formula; space group; functional; result
monoclinic Fe2Pd2Ni5; C2/m; DFT-r2SCAN; "DOS near EF (about ±0.2 eV) 0.660 states/eV per atom; degree of spin polarisation around EF -60.69 %; largest local magnetic moment (spin contribution) 3.234 Bohr magnetons"
orthorhombic Lu3CP; Cmcm; DFT-HSE06; formation energy from the elements -0.90 eV per atom